Computed values

| crystal | space group | system | functional | remark | result |
|---|---|---|---|---|---|
| Bi2 Cu1 In1 O2 S2 | P-4m2 | in the unit cell of LiCuBi2O2S2 | r2SCAN+rVV10 | - | near-Fermi-level density of states (DOS, window half-width ≈ 0.2 eV) 0.320 states/eV per atom |
| Fe1 Ga1 Mn2 | P4/mmm | - | WC | - | orbital contribution to the magnetic moment of the most magnetic element 0.049 μ_B |
| O1 V1 Zr3 | Cmcm | opposite spins on successive (001) layers | DFT-HSE06 | - | maximum local spin moment 2.207 μ_B |
| HfFeZn4 | F-43m | - | mBEEF | - | formation energy from the elements -0.04 eV/atom |
| Mg1 Pt2 | Fd-3m | - | MACE-MPA-0 (machine-learned potential) | - | cell volume per atom 17.3 A^3/atom |
| In2Se | C2/m | - | BEEF-vdW | - | near-Fermi-level density of states (DOS, window half-width ≈ 0.2 eV) 0.154 states/eV per atom |
| MoCrPt6 | P4/mmm | +1% biaxial strain in the (100) plane | DFT-r2SCAN | - | net magnetic moment μ 0.58 μ_B/atom |
| MnPb4 | Fmmm | +2% biaxial strain in the (001) plane, other dimensions held | PBEsol+DMFT | not the ground state | maximum dynamically screened moment of a d shell in the paramagnetic state 3.596 μ_B; maximum equal-time d-shell moment 3.720 μ_B |
| α-CF4 | C2/c | at 3 GPa | HSE06+D3 | - | computed energy band gap 12.45 eV |
| Li2TaBiO6 | R3 | - | SevenNet-0 (machine-learned potential) | - | formation energy from the elements -1.97 eV/atom |
| Cu5 Ni7 | P3m1 | - | PET-OMat-S (machine-learned potential) | - | polycrystalline shear modulus in the Voigt-Reuss-Hill approximation 69.88 GPa; E_VRH 185.6 GPa; elastic modulus C11 294.0 GPa; elastic modulus C12 143.3 GPa; elastic modulus C13 106.0 GPa; elastic modulus C33 322.3 GPa |
| Au1 Ni6 Pt1 | P4/mmm | under biaxial strain of -2.25% in the (001) plane | DFT-PBEsol | - | cell volume per atom 11.6 A^3/atom |